When SiFI on the Ni/Si-terminated (111) surface of NiSi is calculated with rev-vdW-DF2 (remark: the surface itself rearranges; an adsorbate has partly split), the minimum adsorbate–surface Si–Ni distance is 2.25 Å, the shortest Si_ads–Si_surf distance is 2.36 Å, the minimum adsorbate–surface I–Si distance is 2.56 Å, the length of the F–Si bond in the adsorbed state is 1.62 Å and the length of the Si–I bond in the adsorbed state is 3.04 Å.